A substitutional Ag impurity at the Zn site in cubic Au<sub>7</sub>Zn in Fm-3m, cubic (1-in-4 replacement) was studied in DFT-r2SCAN, where its energy of substitution equals 0.19 eV.
Within rev-vdW-DF2, calcium incorporated on the scandium sublattice (Ca_Sc) in cubic K2O6RuSc in Fm-3m, #225 (1/4 substitution) (remark: doubtful: it includes the strain energy of another functional's geometry) is found to have an energy of substitution of 3.45 eV.
Within DFT-r2SCAN, a substitutional Au impurity at the Zn site in CsCl-type YbZn (1-in-16 replacement) (remark: doubtful) is found to have an energy of substitution of -1.16 eV.
Within DFT-PBEsol, a substitutional Si impurity at the In site in D019 Ti<sub>3</sub>In in P6<sub>3</sub>/mmc, hexagonal (1-in-6 replacement) is found to have an energy of substitution of -1.27 eV.
Within DFT-r2SCAN, a substitutional Pb impurity at the Ga site (site 1 of 3) in orthorhombic Sr<sub>2</sub>Ir<sub>3</sub>AuGa<sub>4</sub> in C222, orthorhombic (1-in-12 replacement) is found to have an energy of substitution of 1.35 eV.
A substitutional P impurity at the O site in rhombohedral Sr<sub>4</sub>IrO<sub>6</sub> in R-3c, rhombohedral (1-in-24 replacement) was studied in SevenNet-0 (machine-learned potential), where its energy of substitution equals 4.37 eV.
Within PET-OMat-S (machine-learned potential), Te substituting for Se in YScSe2 in R-3m (1 in 14) is found to have an energy of substitution of 1.00 eV.
Sc substituting for Nb (site 1 of 5) in TiNb10 in C2/m (1 in 30) was studied in SevenNet-0 (machine-learned potential), where its energy of substitution equals 0.51 eV.